Relaxed structures from a DFT study of a Ge vacancy near the interface of Al2O3 on Ge(001)

They can include metastable forms and reference structures, such as a clean host or a free molecule. Learned potentials proposed many of the starting structures, and made any amorphous part.

A periodic cell (Al52Ge95H4O90, charge +1, net moment 1 μB), relaxed in HSE06:
241
Lattice="11.3521 0 0 0 11.3521 0 0.9681 0.4424 29.8057" pbc="T T T"
O 8.538 8.74 0.105
Ge 4.388 4.227 0.499
Ge 5.025 10.541 0.479
Ge 2.067 1.955 0.553
Ge 7.475 1.413 0.696
Ge 10.61 4.86 0.772
Ge 1.086 6.532 0.828
Ge 7.477 7.446 0.83
Ge 9.882 9.704 0.881
Ge 3.354 0.303 1.92
Ge 5.975 2.928 1.933
Ge 0.324 3.034 1.977
Ge 3.085 5.724 2.001
Ge 5.868 8.786 2.037
Ge 8.857 5.856 2.116
Ge 0.26 8.478 2.079
Ge 8.78 0.065 2.218
Ge 1.77 10.115 3.247
Ge 10.302 1.542 3.422
Ge 7.349 4.404 3.374
Ge 4.481 7.25 3.368
Ge 4.641 1.585 3.523
Ge 1.774 4.297 3.536
Ge 10.208 7.239 3.628
Ge 7.357 10.005 3.61
Ge 0.387 0.12 4.821
Ge 8.811 2.975 4.793
Ge 5.951 5.843 4.797
Ge 3.094 8.687 4.802
Ge 0.32 5.77 4.908
Ge 5.959 0.134 4.97
Ge 3.181 2.899 4.974
Ge 8.835 8.647 5.029
Ge 7.432 1.563 6.283
Ge 4.582 4.413 6.271
Ge 10.227 4.364 6.26
Ge 7.37 7.197 6.303
Ge 1.715 7.274 6.294
Ge 4.473 10.051 6.333
Ge 10.332 10.108 6.341
Ge 1.743 1.451 6.388
Ge 8.855 0.162 7.706
Ge 0.295 2.967 7.684
Ge 5.991 2.979 7.678
Ge 3.152 5.827 7.668
Ge 8.822 5.786 7.678
Ge 5.968 8.655 7.682
Ge 0.388 8.693 7.845
Ge 3.048 11.329 7.955
Ge 4.573 1.539 9.117
Ge 10.268 1.562 9.11
Ge 1.725 4.403 9.093
Ge 7.418 4.38 9.085
Ge 10.224 7.222 9.121
Ge 4.529 7.274 9.065
Ge 7.403 10.079 9.098
Ge 2.998 8.821 10.264
Ge 0.473 11.428 10.329
Ge 6.032 0.174 10.549
Ge 3.125 2.951 10.51
Ge 5.995 5.848 10.468
Ge 11.667 5.825 10.537
Ge 8.812 8.661 10.532
Ge 8.825 2.98 10.555
Ge 4.585 4.415 11.808
Ge 4.468 10.094 11.791
Ge 10.326 10.148 11.784
Ge 1.71 1.491 11.931
Ge 10.277 4.359 11.941
Ge 7.363 7.23 11.938
Ge 1.717 7.37 11.866
Ge 7.457 1.576 12.01
Ge 3.192 5.84 13.191
Ge 5.944 3.056 13.315
Ge 8.848 5.798 13.321
Ge 5.844 8.673 13.258
Ge 11.637 8.797 13.322
Ge 9.021 0.204 13.374
Ge 11.566 2.857 13.424
Ge 3.154 11.444 13.372
Ge 7.387 10.111 14.503
Ge 1.817 4.344 14.574
Ge 4.649 1.504 14.718
Ge 4.466 7.233 14.732
Ge 10.205 7.34 14.664
Ge 7.46 4.353 14.756
Ge 1.655 10.167 14.894
Ge 10.164 1.651 15.112
Ge 11.775 5.899 15.802
Ge 6.476 0.486 15.93
Ge 6.264 6.086 15.983
Ge 8.541 8.601 16.002
Ge 3.104 2.821 16.089
Ge 2.764 8.365 16.156
Ge 7.846 2.522 16.402
Ge 0.59 0.457 16.554
O 7.46 7.27 16.63
O 1.506 7.057 16.803
H 11.053 5.196 16.966
O 1.76 1.942 17.056
O 9.057 9.533 17.349
H 5.998 11.431 17.31
O 6.346 3.146 17.364
O 3.585 9.121 17.454
O 3.575 3.571 17.625
O 5.79 5.862 17.706
O 8.679 2.338 18.032
O 11.712 11.008 18.056
O 6.456 9.151 18.197
Al 5.229 4.243 18.396
Al 1.824 3.163 18.566
Al 0.978 6.756 18.578
Al 6.582 7.361 18.563
Al 4.765 9.174 18.692
O 1.677 5.091 18.791
Al 7.025 2.396 18.983
O 11.391 3.065 18.965
Al 8.346 9.37 18.974
O 1.253 8.332 19.146
O 5.789 1.226 19.167
O 10.739 6.205 19.313
O 8.136 7.577 19.369
Al 11.692 9.786 19.362
Al 9.852 2.222 19.534
O 5.044 7.676 19.577
O 6.564 3.933 19.716
O 4.346 4.789 19.82
O 10.058 9.158 19.8
O 4.439 10.388 19.925
Al 11.179 4.579 20.022
O 7.704 10.644 20.043
O 2.478 3.014 20.213
Al 6.017 11.271 20.207
O 8.099 1.886 20.333
Al 2.689 4.93 20.326
Al 9.778 7.436 20.32
O 10.253 0.696 20.545
O 9.748 3.735 20.667
O 1.346 10.691 20.683
Al 5.601 4.424 21.134
O 2.934 6.578 21.078
Al 3.084 10.471 21.091
O 1.043 4.965 21.263
Al 4.51 7.494 21.27
Al 8.532 11.655 21.345
Al 11.608 0.434 21.647
Al 8.394 3.112 21.604
O 5.639 6.122 21.691
O 11.146 7.369 21.706
O 8.759 6.978 21.808
Al 2.709 2.388 21.865
Al 1.375 6.606 21.921
O 3.438 0.651 22.006
O 3.5 8.987 22.008
O 6.25 11.516 21.977
O 4.545 3.298 22.053
O 6.226 8.501 22.113
O 0.957 1.888 22.314
O 7.243 4.206 22.323
Al 7.058 6.97 22.284
O 8.802 1.664 22.561
O 8.485 10.33 22.672
Al 4.896 0.593 23.052
Al 10.022 7.095 23.051
Al 6.747 9.857 23.11
O 11.264 10.878 23.149
O 2.562 3.241 23.491
O 1.686 6.691 23.581
Al 4.284 3.449 23.805
Al 3.846 9.059 23.766
O 7.38 6.428 23.95
O 5.101 10.372 23.858
Al 0.885 2.683 24.044
Al 9.749 10.238 23.96
Al 7.096 4.573 24.09
O 10.367 5.777 24.228
O 9.994 8.448 24.172
O 4.815 1.818 24.305
Al 8.858 1.824 24.277
O 10.286 2.883 24.415
O 4.417 7.588 24.4
O 5.289 4.762 24.521
O 7.364 2.749 24.55
O 2.579 10.008 24.648
Al 1.036 10.898 24.558
Al 12.11 5.916 24.728
O 7.117 9.103 24.836
O 1.305 1.222 25.043
O 9.021 11.555 24.981
O 0.855 4.229 25.182
Al 9.924 4.383 25.385
Al 4.885 6.327 25.445
Al 7.623 7.452 25.373
O 11.211 10.053 25.584
O 8.145 4.693 25.658
Al 10.706 8.247 25.935
Al 5.162 1.456 26.049
O 12.01 6.976 26.142
O 6.567 11.717 26.169
Al 7.296 3.217 26.306
Al 6.401 9.963 26.269
O 9.029 7.627 26.404
Al 3.229 10.139 26.374
O 3.703 0.577 26.463
O 6.326 6.868 26.479
Al 2.099 1.432 26.739
O 2.742 3.089 26.679
O 3.754 5.866 26.731
Al 8.386 11.659 26.712
O 5.66 2.956 26.812
O 8.506 2.127 26.89
Al 0.891 3.827 26.958
O 10.432 4.038 27.045
O 2.739 8.504 26.99
O 4.862 9.6 26.964
O 1.677 10.971 27.233
Al 2.131 6.829 27.279
O 7.897 9.951 27.32
Al 11.248 10.561 27.433
O 11.918 2.153 27.48
Al 3.426 4.347 27.63
O 9.966 11.726 27.573
O 10.687 8.898 27.652
Al 10.123 2.256 27.757
O 1.748 5.083 27.873
Al 8.96 8.654 27.927
Al 6.38 6.823 28.289
Al 3.87 8.615 28.445
O 6.239 5.198 28.917
O 7.991 7.467 28.915
H 5.564 10.456 28.942
O 2.568 1.363 29.047
O 2.553 7.302 28.994
Al 2.117 11.041 28.998
O 5.238 7.792 29.078
H 10.993 4.99 29.214
O 11.754 10.779 29.309
O 9.585 2.57 29.425
O 3.945 3.77 29.394
O 3.278 9.921 29.463
O 7.303 0.726 29.735

A periodic cell (Al52Ge95H4O90), relaxed in HSE06:
241
Lattice="11.3521 0 0 0 11.3521 0 0.9681 0.4424 29.8057" pbc="T T T"
O 8.546 8.771 0.111
Ge 4.401 4.249 0.503
Ge 5.052 10.546 0.518
Ge 2.087 1.97 0.563
Ge 7.5 1.424 0.724
Ge 10.626 4.869 0.795
Ge 1.093 6.552 0.836
Ge 7.492 7.472 0.838
Ge 9.892 9.732 0.891
Ge 3.367 0.31 1.938
Ge 5.988 2.945 1.942
Ge 0.347 3.042 1.999
Ge 3.097 5.756 2.006
Ge 8.87 5.875 2.127
Ge 0.269 8.5 2.091
Ge 5.904 8.807 2.089
Ge 8.788 0.073 2.26
Ge 1.781 10.127 3.278
Ge 10.326 1.541 3.449
Ge 7.361 4.42 3.383
Ge 4.492 7.273 3.395
Ge 4.662 1.593 3.533
Ge 1.793 4.328 3.541
Ge 10.214 7.263 3.644
Ge 7.385 10.018 3.68
Ge 8.826 2.979 4.799
Ge 5.967 5.865 4.811
Ge 0.416 0.132 4.873
Ge 0.337 5.793 4.918
Ge 3.092 8.696 4.852
Ge 5.939 0.135 5.024
Ge 3.198 2.928 4.962
Ge 8.892 8.671 5.101
Ge 7.457 1.561 6.293
Ge 4.613 4.414 6.266
Ge 10.224 4.389 6.253
Ge 7.371 7.225 6.322
Ge 1.692 7.289 6.345
Ge 1.801 1.488 6.398
Ge 4.41 10.095 6.415
Ge 10.436 10.079 6.446
Ge 8.886 0.148 7.721
Ge 0.309 2.994 7.66
Ge 6.021 2.991 7.685
Ge 3.161 5.809 7.655
Ge 8.821 5.792 7.688
Ge 5.948 8.676 7.704
Ge 0.571 8.73 8.086
Ge 2.923 11.367 8.104
Ge 4.585 1.555 9.077
Ge 10.295 1.581 9.089
Ge 1.735 4.4 9.105
Ge 7.429 4.386 9.09
Ge 4.528 7.247 9.061
Ge 10.252 7.207 9.09
Ge 7.415 10.074 9.111
Ge 2.878 8.718 10.203
Ge 0.574 11.454 10.241
Ge 6.004 0.162 10.528
Ge 3.17 2.962 10.509
Ge 8.82 2.951 10.543
Ge 11.637 5.788 10.545
Ge 6.007 5.853 10.476
Ge 8.835 8.628 10.511
Ge 4.403 10.054 11.711
Ge 10.389 10.119 11.706
Ge 4.617 4.408 11.827
Ge 1.755 1.502 11.925
Ge 10.23 4.345 11.941
Ge 1.706 7.3 11.884
Ge 7.449 1.543 11.997
Ge 7.379 7.229 11.95
Ge 3.199 5.806 13.199
Ge 5.817 8.677 13.215
Ge 5.979 3.044 13.33
Ge 11.64 8.767 13.3
Ge 9.008 11.442 13.286
Ge 11.576 2.85 13.358
Ge 8.809 5.759 13.358
Ge 3.191 11.427 13.356
Ge 7.349 10.098 14.519
Ge 1.78 4.328 14.55
Ge 4.687 1.492 14.726
Ge 4.503 7.198 14.715
Ge 10.195 7.327 14.651
Ge 7.486 4.266 14.85
Ge 1.708 10.106 14.862
Ge 10.3 1.439 14.979
Ge 11.767 5.897 15.806
Ge 6.568 0.569 15.945
Ge 3.026 2.762 16.011
Ge 6.288 6.048 15.98
Ge 8.528 8.573 16
Ge 2.804 8.32 16.144
Ge 8.333 2.34 16.178
Ge 0.658 0.347 16.532
O 7.488 7.215 16.647
O 1.515 7.041 16.802
O 1.739 1.866 17.026
H 11.056 5.19 16.975
O 9.05 9.511 17.343
H 6.159 11.563 17.367
O 6.22 3.291 17.488
O 3.42 3.609 17.53
O 3.566 9.123 17.451
O 5.668 5.93 17.67
O 8.744 2.42 17.916
O 11.697 10.961 18.049
Al 5.005 4.289 18.194
O 6.44 9.129 18.153
Al 1.817 3.168 18.553
Al 1 6.736 18.59
Al 6.558 7.357 18.555
Al 4.759 9.177 18.679
O 1.743 5.105 18.8
Al 7.013 2.453 18.867
O 11.418 3.063 18.958
Al 8.347 9.339 18.97
O 5.808 1.233 19.134
O 1.271 8.308 19.168
O 10.756 6.182 19.316
O 8.122 7.55 19.362
Al 11.7 9.757 19.374
Al 9.875 2.2 19.513
O 5.035 7.69 19.585
O 4.459 4.698 19.785
O 10.063 9.123 19.794
O 4.444 10.399 19.906
Al 11.161 4.555 20.047
O 7.687 10.58 20.05
O 8.193 1.751 20.114
O 6.887 3.784 20.081
O 2.518 3 20.186
Al 6.03 11.286 20.183
Al 2.76 4.893 20.32
Al 9.777 7.406 20.32
O 10.309 0.669 20.552
O 9.717 3.713 20.613
O 1.37 10.67 20.679
O 2.979 6.528 21.088
Al 3.107 10.474 21.084
Al 5.657 4.418 21.175
Al 8.563 0.322 21.274
Al 8.154 3.191 21.33
O 1.07 4.922 21.252
Al 4.532 7.508 21.285
Al 11.649 0.419 21.647
O 5.641 6.128 21.677
O 11.161 7.325 21.708
O 8.761 6.986 21.816
Al 2.713 2.402 21.866
Al 1.396 6.555 21.917
O 3.433 0.659 22.004
O 3.51 8.987 22.007
O 6.213 11.501 21.958
O 4.513 3.349 22.061
O 6.229 8.487 22.132
O 0.97 1.889 22.302
Al 7.062 6.945 22.308
O 8.607 1.756 22.421
O 7.255 4.281 22.428
O 8.494 10.369 22.649
Al 4.889 0.601 23.051
Al 10.027 7.099 23.055
Al 6.751 9.881 23.079
O 11.278 10.884 23.149
O 2.548 3.25 23.5
O 1.703 6.652 23.578
Al 4.27 3.48 23.816
Al 3.853 9.073 23.768
Al 9.742 10.267 23.947
O 5.101 10.385 23.862
Al 0.866 2.686 24.031
O 7.373 6.46 23.99
Al 8.808 1.869 24.125
Al 7.103 4.591 24.15
O 10.363 5.793 24.243
O 9.999 8.469 24.162
O 4.811 1.842 24.291
O 10.267 2.881 24.358
O 4.413 7.606 24.412
O 7.353 2.752 24.608
O 5.278 4.783 24.55
O 2.581 10.019 24.649
Al 1.038 10.909 24.562
Al 12.103 5.92 24.734
O 7.129 9.148 24.831
O 9.018 11.63 24.926
O 1.297 1.234 25.043
O 0.824 4.228 25.183
Al 9.929 4.365 25.371
Al 7.62 7.502 25.383
Al 4.892 6.35 25.459
O 11.207 10.069 25.584
O 8.156 4.697 25.694
Al 10.706 8.267 25.934
Al 5.164 1.489 26.036
O 12.017 6.996 26.138
O 6.568 0.4 26.151
Al 6.407 10.004 26.263
O 3.707 0.598 26.448
Al 7.3 3.222 26.351
O 9.03 7.666 26.409
Al 3.241 10.157 26.374
O 6.329 6.908 26.494
Al 2.103 1.448 26.73
O 2.744 3.106 26.663
O 3.763 5.886 26.747
Al 8.396 11.711 26.674
O 5.64 2.987 26.823
O 8.464 2.144 27.019
Al 0.892 3.832 26.961
O 10.43 4.019 27.039
O 2.752 8.52 26.989
O 4.874 9.628 26.969
O 1.688 10.986 27.234
Al 2.138 6.843 27.281
O 7.912 9.998 27.304
Al 11.259 10.578 27.43
O 11.937 2.162 27.5
O 9.987 11.749 27.525
Al 3.44 4.353 27.623
O 10.696 8.918 27.657
Al 10.13 2.261 27.779
O 1.753 5.094 27.863
Al 8.964 8.699 27.929
Al 6.384 6.853 28.3
Al 3.868 8.634 28.452
O 6.266 5.227 28.931
O 7.989 7.516 28.921
O 2.54 7.325 28.995
H 5.601 10.44 28.986
Al 2.12 11.066 29.002
O 2.592 1.38 29.053
O 5.228 7.804 29.09
H 11.017 4.998 29.233
O 11.753 10.813 29.311
O 3.958 3.792 29.395
O 9.655 2.543 29.476
O 3.275 9.94 29.465
O 7.325 0.732 29.772

A periodic cell (Al52Ge95H4O90, charge -1, net moment 1 μB), relaxed in HSE06:
241
Lattice="11.3521 0 0 0 11.3521 0 0.9681 0.4424 29.8057" pbc="T T T"
O 8.547 8.762 0.096
Ge 4.404 4.242 0.499
Ge 5.052 10.549 0.513
Ge 2.086 1.963 0.552
Ge 7.5 1.421 0.724
Ge 10.628 4.87 0.797
Ge 1.097 6.55 0.839
Ge 7.491 7.466 0.84
Ge 9.896 9.721 0.888
Ge 3.366 0.309 1.935
Ge 5.991 2.942 1.941
Ge 0.345 3.033 1.987
Ge 3.099 5.744 2
Ge 8.869 5.869 2.129
Ge 0.267 8.491 2.098
Ge 5.899 8.802 2.074
Ge 8.798 0.068 2.244
Ge 1.782 10.121 3.279
Ge 10.326 1.538 3.441
Ge 7.362 4.412 3.39
Ge 4.494 7.261 3.383
Ge 4.664 1.593 3.532
Ge 1.795 4.309 3.531
Ge 10.215 7.245 3.65
Ge 7.393 10.01 3.649
Ge 8.831 2.972 4.806
Ge 5.961 5.854 4.813
Ge 3.106 8.682 4.837
Ge 0.406 0.127 4.864
Ge 0.346 5.773 4.917
Ge 5.968 0.125 4.989
Ge 3.188 2.913 4.967
Ge 8.872 8.663 5.08
Ge 7.453 1.558 6.297
Ge 4.601 4.409 6.275
Ge 10.238 4.366 6.268
Ge 7.376 7.204 6.324
Ge 1.674 7.295 6.328
Ge 1.814 1.45 6.399
Ge 4.445 10.105 6.364
Ge 10.408 10.063 6.412
Ge 8.887 0.138 7.718
Ge 0.319 2.949 7.675
Ge 5.997 2.972 7.699
Ge 3.144 5.822 7.655
Ge 8.836 5.787 7.7
Ge 5.946 8.671 7.684
Ge 0.61 8.815 8.04
Ge 2.898 11.225 8.055
Ge 4.534 1.494 9.032
Ge 10.281 7.248 9.049
Ge 10.315 1.529 9.122
Ge 1.728 4.393 9.104
Ge 7.417 4.381 9.086
Ge 4.491 7.287 9.064
Ge 7.406 10.066 9.108
Ge 2.87 8.792 10.25
Ge 0.556 11.37 10.327
Ge 5.992 0.166 10.516
Ge 3.149 2.922 10.49
Ge 8.818 2.943 10.537
Ge 11.635 5.809 10.527
Ge 5.979 5.859 10.464
Ge 8.832 8.617 10.503
Ge 4.421 10.065 11.747
Ge 4.589 4.393 11.805
Ge 10.329 10.113 11.762
Ge 1.718 1.495 11.942
Ge 10.227 4.354 11.927
Ge 7.364 7.227 11.942
Ge 1.701 7.313 11.887
Ge 7.437 1.543 11.995
Ge 3.183 5.797 13.19
Ge 5.824 8.679 13.233
Ge 5.964 3.05 13.321
Ge 8.798 5.758 13.349
Ge 11.62 8.757 13.318
Ge 8.963 11.437 13.319
Ge 11.563 2.864 13.367
Ge 3.183 11.441 13.368
Ge 1.765 4.335 14.558
Ge 7.322 10.099 14.567
Ge 4.676 1.505 14.731
Ge 4.493 7.189 14.707
Ge 10.176 7.317 14.665
Ge 7.478 4.266 14.845
Ge 1.7 10.107 14.867
Ge 10.284 1.444 14.984
Ge 11.759 5.899 15.816
Ge 6.542 0.583 15.966
Ge 3.011 2.769 16.012
Ge 6.275 6.045 15.98
Ge 8.522 8.57 16.016
Ge 2.804 8.322 16.142
Ge 8.327 2.342 16.185
Ge 0.647 0.346 16.536
O 7.465 7.216 16.674
O 1.506 7.05 16.814
O 1.733 1.868 17.041
H 11.062 5.19 16.995
O 9.059 9.498 17.363
H 6.12 11.603 17.39
O 6.207 3.294 17.507
O 3.406 3.616 17.538
O 3.57 9.112 17.46
O 5.648 5.93 17.673
O 8.734 2.43 17.931
O 11.693 10.963 18.061
Al 4.989 4.294 18.195
O 6.446 9.14 18.17
Al 6.564 7.357 18.54
Al 1.812 3.163 18.553
Al 0.994 6.74 18.59
Al 4.763 9.176 18.684
O 1.733 5.107 18.813
Al 7.008 2.463 18.88
O 11.415 3.065 18.965
Al 8.341 9.34 18.981
O 5.796 1.254 19.175
O 1.265 8.307 19.188
O 10.752 6.185 19.325
O 8.118 7.551 19.373
Al 11.695 9.758 19.379
Al 9.868 2.207 19.514
O 5.041 7.689 19.588
O 4.455 4.696 19.794
O 10.059 9.127 19.812
O 4.446 10.398 19.912
O 8.191 1.755 20.127
O 6.896 3.796 20.094
Al 11.163 4.558 20.05
O 7.687 10.586 20.06
O 2.514 2.999 20.192
Al 6.03 11.289 20.195
Al 2.755 4.892 20.324
Al 9.773 7.407 20.324
O 10.309 0.675 20.56
O 9.72 3.717 20.622
O 1.371 10.672 20.686
O 2.978 6.527 21.092
Al 3.106 10.473 21.087
Al 5.656 4.419 21.178
Al 8.566 0.327 21.281
Al 8.157 3.196 21.339
O 1.069 4.922 21.262
Al 4.532 7.505 21.283
Al 11.65 0.422 21.651
O 5.638 6.127 21.687
O 11.161 7.327 21.716
O 8.761 6.983 21.822
Al 2.717 2.402 21.87
Al 1.395 6.558 21.919
O 3.435 0.658 22.01
O 3.512 8.986 22.01
O 6.215 11.496 21.971
O 4.519 3.345 22.066
O 6.234 8.487 22.137
O 0.974 1.89 22.309
Al 7.062 6.942 22.312
O 8.608 1.758 22.431
O 7.26 4.286 22.438
O 8.499 10.371 22.655
Al 4.889 0.596 23.058
Al 10.026 7.098 23.059
Al 6.756 9.881 23.084
O 11.281 10.887 23.154
O 2.554 3.248 23.505
O 1.705 6.654 23.58
Al 4.275 3.477 23.822
Al 3.854 9.07 23.771
O 5.102 10.381 23.868
Al 0.873 2.685 24.037
O 7.376 6.46 23.995
Al 9.748 10.268 23.954
Al 8.81 1.869 24.134
Al 7.106 4.593 24.157
O 10.364 5.791 24.245
O 9.999 8.468 24.165
O 4.816 1.839 24.296
O 10.27 2.88 24.363
O 4.414 7.601 24.41
O 7.355 2.754 24.613
O 5.28 4.781 24.555
O 2.582 10.019 24.648
Al 1.041 10.912 24.569
Al 12.105 5.92 24.735
O 7.134 9.148 24.833
O 9.021 11.629 24.932
O 1.302 1.236 25.05
O 0.828 4.228 25.183
Al 9.931 4.364 25.373
Al 7.624 7.502 25.388
Al 4.893 6.35 25.462
O 11.205 10.07 25.583
O 8.159 4.697 25.699
Al 10.706 8.266 25.936
Al 5.17 1.484 26.041
O 12.017 6.995 26.138
O 6.573 0.397 26.154
Al 6.414 10.001 26.268
O 3.712 0.595 26.449
Al 7.304 3.222 26.357
O 9.033 7.665 26.413
Al 3.244 10.155 26.374
O 6.332 6.904 26.491
Al 2.111 1.448 26.748
O 2.747 3.107 26.664
O 3.764 5.885 26.745
Al 8.401 11.708 26.682
O 5.645 2.982 26.824
O 8.471 2.142 27.015
Al 0.895 3.831 26.962
O 10.434 4.02 27.038
O 2.756 8.515 26.98
O 4.877 9.622 26.959
O 1.691 10.981 27.228
Al 2.137 6.843 27.283
O 7.919 9.994 27.305
Al 11.264 10.575 27.435
O 11.938 2.163 27.502
O 9.992 11.747 27.529
Al 3.441 4.355 27.629
O 10.703 8.915 27.654
Al 10.133 2.262 27.784
O 1.753 5.095 27.859
Al 8.972 8.696 27.944
Al 6.391 6.844 28.299
Al 3.869 8.625 28.448
O 6.262 5.216 28.916
O 7.992 7.504 28.917
O 2.599 1.375 29.029
O 2.537 7.327 28.991
H 5.599 10.451 28.978
Al 2.126 11.059 29
O 5.232 7.799 29.078
H 11.023 5.01 29.231
O 11.761 10.802 29.305
O 3.958 3.786 29.384
O 9.651 2.55 29.471
O 3.285 9.938 29.451
O 7.327 0.734 29.758

A periodic cell (Al52Ge95H4O90, charge -2), relaxed in HSE06:
241
Lattice="11.3521 0 0 0 11.3521 0 0.9681 0.4424 29.8057" pbc="T T T"
O 8.537 8.758 0.081
Ge 2.07 1.963 0.542
Ge 4.395 4.243 0.496
Ge 5.031 10.565 0.496
Ge 7.485 1.423 0.719
Ge 10.612 4.882 0.788
Ge 1.084 6.557 0.841
Ge 7.476 7.467 0.839
Ge 9.884 9.719 0.887
Ge 3.353 0.321 1.934
Ge 5.982 2.947 1.937
Ge 0.323 3.037 1.966
Ge 3.085 5.742 1.99
Ge 5.87 8.807 2.045
Ge 8.852 5.869 2.127
Ge 0.249 8.49 2.105
Ge 8.782 0.07 2.229
Ge 1.765 10.129 3.275
Ge 10.306 1.55 3.423
Ge 7.348 4.416 3.396
Ge 4.483 7.259 3.367
Ge 4.654 1.609 3.531
Ge 1.778 4.309 3.513
Ge 7.365 10.009 3.616
Ge 10.193 7.238 3.654
Ge 0.376 0.145 4.84
Ge 8.819 2.976 4.811
Ge 5.945 5.859 4.818
Ge 3.105 8.679 4.815
Ge 0.338 5.767 4.913
Ge 5.969 0.128 4.968
Ge 3.171 2.932 4.96
Ge 8.823 8.665 5.05
Ge 7.438 1.566 6.303
Ge 4.58 4.428 6.291
Ge 10.231 4.361 6.282
Ge 7.357 7.204 6.338
Ge 1.648 7.313 6.305
Ge 4.444 10.121 6.327
Ge 1.818 1.447 6.369
Ge 10.366 10.049 6.352
Ge 8.887 0.128 7.703
Ge 0.326 2.926 7.676
Ge 5.965 2.961 7.713
Ge 8.846 5.807 7.717
Ge 3.116 5.859 7.666
Ge 5.915 8.684 7.686
Ge 0.642 8.938 7.952
Ge 2.818 11.136 7.979
Ge 4.48 1.434 8.996
Ge 10.329 7.306 9.012
Ge 10.379 1.444 9.131
Ge 1.724 4.391 9.105
Ge 7.415 4.376 9.081
Ge 4.419 7.361 9.1
Ge 7.402 10.065 9.107
Ge 2.803 8.908 10.369
Ge 0.639 11.226 10.382
Ge 5.978 0.164 10.511
Ge 3.139 2.894 10.479
Ge 8.846 2.913 10.521
Ge 11.645 5.838 10.516
Ge 5.954 5.873 10.456
Ge 8.839 8.612 10.495
Ge 4.584 4.376 11.794
Ge 4.456 10.061 11.808
Ge 10.318 10.096 11.799
Ge 10.24 4.353 11.905
Ge 7.367 7.219 11.936
Ge 1.714 7.308 11.927
Ge 1.72 1.467 11.954
Ge 7.442 1.535 11.986
Ge 3.187 5.772 13.202
Ge 5.97 3.043 13.317
Ge 8.802 5.742 13.339
Ge 5.855 8.67 13.26
Ge 8.957 11.432 13.331
Ge 11.568 2.858 13.357
Ge 11.606 8.73 13.351
Ge 3.202 11.449 13.402
Ge 1.77 4.313 14.566
Ge 7.337 10.089 14.598
Ge 4.505 7.17 14.71
Ge 10.171 7.285 14.688
Ge 4.694 1.508 14.757
Ge 7.486 4.256 14.845
Ge 1.704 10.096 14.877
Ge 10.294 1.441 14.983
Ge 11.766 5.876 15.826
Ge 6.559 0.58 15.982
Ge 3.017 2.761 16.024
Ge 6.278 6.03 15.988
Ge 8.534 8.554 16.034
Ge 2.814 8.311 16.144
Ge 8.346 2.336 16.187
Ge 0.652 0.335 16.544
O 7.457 7.211 16.7
O 1.509 7.038 16.823
H 11.085 5.168 17.016
O 1.744 1.856 17.064
O 9.073 9.476 17.387
H 6.148 11.587 17.404
O 6.2 3.289 17.521
O 3.575 9.094 17.472
O 3.401 3.619 17.552
O 5.647 5.921 17.685
O 8.738 2.435 17.943
O 11.688 10.962 18.076
Al 4.983 4.291 18.203
O 6.454 9.14 18.188
Al 6.571 7.349 18.536
Al 1.816 3.15 18.557
Al 0.991 6.737 18.589
Al 4.769 9.17 18.692
O 1.725 5.103 18.831
Al 7.007 2.466 18.888
O 11.419 3.059 18.973
Al 8.336 9.336 18.993
O 5.786 1.275 19.217
O 1.258 8.301 19.199
O 10.75 6.183 19.333
O 8.118 7.546 19.388
Al 11.69 9.754 19.385
Al 9.868 2.209 19.513
O 5.047 7.683 19.595
O 4.454 4.691 19.806
O 10.057 9.127 19.834
O 4.449 10.395 19.919
O 8.194 1.756 20.135
O 6.906 3.803 20.101
Al 11.173 4.556 20.051
O 7.686 10.59 20.067
O 2.514 2.995 20.201
Al 6.029 11.29 20.205
Al 2.753 4.888 20.332
Al 9.773 7.404 20.33
O 10.311 0.675 20.567
O 9.727 3.717 20.628
O 1.372 10.669 20.694
O 2.981 6.524 21.1
Al 3.108 10.469 21.091
Al 5.659 4.415 21.181
Al 8.572 0.328 21.284
Al 8.164 3.198 21.343
O 1.07 4.917 21.276
Al 4.536 7.501 21.288
Al 11.652 0.421 21.655
O 5.638 6.122 21.697
O 11.164 7.324 21.723
O 8.764 6.978 21.829
Al 2.721 2.397 21.876
Al 1.397 6.556 21.924
O 3.437 0.653 22.016
O 3.513 8.983 22.014
O 6.216 11.487 21.984
O 4.529 3.336 22.074
O 6.237 8.483 22.14
O 0.979 1.886 22.318
Al 7.065 6.938 22.315
O 8.61 1.757 22.437
O 7.269 4.288 22.444
O 8.503 10.369 22.658
Al 4.888 0.59 23.067
Al 10.028 7.096 23.063
Al 6.757 9.879 23.085
O 11.283 10.889 23.16
O 2.56 3.245 23.509
O 1.705 6.654 23.586
Al 4.281 3.471 23.828
Al 3.852 9.067 23.775
O 5.1 10.374 23.875
Al 0.878 2.683 24.044
O 7.377 6.459 23.998
Al 9.751 10.267 23.959
Al 8.81 1.868 24.14
Al 7.107 4.593 24.161
O 10.364 5.788 24.247
O 10.001 8.466 24.167
O 4.816 1.832 24.302
O 10.271 2.878 24.367
O 4.412 7.593 24.405
O 7.354 2.754 24.613
O 5.282 4.779 24.558
O 2.581 10.019 24.649
Al 1.041 10.915 24.578
Al 12.105 5.918 24.738
O 7.137 9.146 24.832
O 9.02 11.626 24.934
O 1.304 1.237 25.061
O 0.831 4.226 25.182
Al 9.928 4.362 25.374
Al 7.624 7.501 25.391
Al 4.891 6.348 25.464
O 11.201 10.071 25.584
O 8.158 4.696 25.702
Al 10.703 8.266 25.939
Al 5.17 1.478 26.048
O 12.012 6.995 26.137
O 6.575 0.392 26.155
Al 6.416 9.997 26.268
Al 7.303 3.22 26.357
O 9.033 7.663 26.414
Al 3.244 10.155 26.377
O 3.712 0.593 26.455
O 6.33 6.902 26.487
O 2.744 3.109 26.669
O 3.758 5.884 26.743
Al 8.401 11.704 26.686
Al 2.115 1.448 26.772
O 5.647 2.975 26.824
O 4.876 9.616 26.945
O 8.475 2.14 27.003
Al 0.892 3.83 26.962
O 10.433 4.022 27.036
O 2.754 8.512 26.973
O 1.688 10.977 27.226
Al 2.131 6.843 27.284
O 7.921 9.989 27.303
Al 11.263 10.573 27.441
O 11.933 2.165 27.506
O 9.991 11.745 27.532
Al 3.432 4.359 27.636
O 10.705 8.911 27.653
Al 10.129 2.262 27.788
O 1.746 5.098 27.855
Al 8.973 8.693 27.954
Al 6.388 6.84 28.297
Al 3.861 8.616 28.447
O 6.246 5.211 28.901
O 7.988 7.495 28.91
O 2.599 1.37 29.006
O 2.529 7.329 28.987
H 5.569 10.488 28.955
Al 2.122 11.054 29.002
O 5.23 7.798 29.068
H 11.012 5.042 29.215
O 11.759 10.796 29.302
O 3.948 3.785 29.373
O 3.284 9.934 29.442
O 9.634 2.558 29.463
O 7.313 0.745 29.734
